Calculations on B2 CoSi with PBE yield a density of states within about 0.2 eV of the Fermi energy of 0.837 states/eV per atom, a spin polarisation in the vicinity of the Fermi level of -57.72 % and a highest spin magnetic moment among all atomic sites of 0.560 μ_B. Calculations on B2 ScCu (110) (No. 221) (18.5-Å-thick slab) with optB86b-vdW yield a density of states within about 0.2 eV of the Fermi energy of 0.831 states/eV per atom. With PBEsol, we obtain for orthorhombic TaWGeSi$_{3}$ (No. 38) a density of states within about 0.2 eV of the Fermi energy of 0.245 states/eV per atom. With LDA, we obtain for orthorhombic Ag-Cu-Sn compound Ag$_{2}$CuSn (100) (No. 31) (6.9-Å-thick slab) a density of states within about 0.2 eV of the Fermi energy of 0.325 states/eV per atom.